{"formula": "Si3H8* → SiH3SiH2SiH2* + H* over Si-terminated tetragonal MoSi2(112) in the presence of 2.4 (CH3)3CN per nm²", "case": "periodic surface cell of 1.65 square nanometres", "xc": "harmonic transition-state theory on RPBE//rev-vdW-DF2", "base-10 logarithm of the per-site reverse rate constant in s⁻¹ at 300 °C and unit coverages": -1.3, "log10 of the reactive sticking coefficient at 300 °C, neglecting site blocking by the layer": -19.9}
{"formula": "reaction Ir(C2H4)2(Cp)* + O* → Ir(C2H4)2* + cyclo[CH(O)CHCHCHCH]* on Ir(100)", "xc": "harmonic transition-state theory on r2SCAN+rVV10//rev-vdW-DF2", "remark": "the same calculation in rev-vdW-DF2 missed its lab check on barriers; a bond is so stretched that an adsorbate may be little more than its pieces; the path may rise further; only an estimate, as no saddle converged", "base-10 logarithm of the per-site reverse rate constant in s⁻¹ at 300 °C and unit coverages": -21.3}
{"formula": "RuF5* + AlCl2* -> RuF4* + AlCl2F* on Al/Ru-terminated RuAl (110)", "xc": "harmonic transition-state theory on r2SCAN+rVV10//rev-vdW-DF2", "remark": "the same calculation in rev-vdW-DF2 missed its lab check on barriers; the energy of spin polarization is rev-vdW-DF2's; the slab's lower magnetic state isn't used", "base-10 logarithm of the per-site reverse rate constant in s⁻¹ at 300 °C and unit coverages": -5.6}
{"formula": "the reaction Si2H6* → SiH3SiH2* + H* on Ru(10-15) precovered with 8.9 O per nm²", "case": "1.35 nm² cell", "xc": "harmonic transition-state theory on optB88-vdW//rev-vdW-DF2", "remark": "the same calculation in rev-vdW-DF2 missed its lab check on clean surfaces' barriers; the layer rearranges into a higher form than its reference, and a lower one may exist; an adsorbate has partly split; an adsorbed state may be short-lived; the search may have missed a lower arrangement of the layer; the barrier may be too low, as DFT didn't follow the whole path", "base-10 logarithm of the per-site reverse rate constant in s⁻¹ at 300 °C and unit coverages": 5.8}
{"formula": "Si3H8* → SiH3SiH2* + SiH3* on NiSi2(111) with Si termination and a CH2CHCH2 precoverage of 5.2 per nm²", "case": "periodic surface cell of 1.15 square nanometres", "xc": "harmonic transition-state theory on optB88-vdW//rev-vdW-DF2", "remark": "the same calculation in rev-vdW-DF2 missed its lab check on clean surfaces' barriers; the surface itself rearranges; the layer rearranges into a higher form than its reference, and a lower one may exist; the layer has a lower arrangement that the search missed; the search may have missed a lower arrangement of the layer; no saddle, and the path may rise further", "base-10 logarithm of the per-site reverse rate constant in s⁻¹ at 300 °C and unit coverages": -4.2}
{"formula": "reaction Ti(CH3)2Cp2* → Ti(CH2)(CH3)Cp2* + H* on Si/Ti-terminated C54-TiSi2(131) (axes a < b < c)", "xc": "harmonic transition-state theory on RPBE//rev-vdW-DF2", "remark": "an adsorbate's ring lies on the surface, and has nearly left its metal; the barrier may be too low, as DFT didn't follow the whole path", "base-10 logarithm of the per-site reverse rate constant in s⁻¹ at 300 °C and unit coverages": 13.1}
{"formula": "N2* dissociation into 2 N* on the Si/Ti-terminated Ti5Si3(0001) surface", "xc": "harmonic transition-state theory on r2SCAN+rVV10//rev-vdW-DF2", "remark": "the same calculation in rev-vdW-DF2 missed its lab check on barriers; run without spin, with rev-vdW-DF2's change with spin added; the program warned about an electronic state; an adsorbed atom has sunk below the surface", "base-10 logarithm of the per-site reverse rate constant in s⁻¹ at 300 °C and unit coverages": -49.1}
{"formula": "reaction HI* → H* + I* on Mo(110) precovered with 2.3 acac per nm²", "case": "1.75 nm² cell, acac: acetylacetonate", "xc": "harmonic transition-state theory on optB88-vdW//rev-vdW-DF2", "remark": "the same calculation in rev-vdW-DF2 missed its lab check on clean surfaces' barriers; the layer rearranges into a higher form than its reference, and a lower one may exist; the layer has a lower arrangement that the search missed; the saddle is mainly another motion than the bond's breaking", "base-10 logarithm of the per-site reverse rate constant in s⁻¹ at 300 °C and unit coverages": -13.9}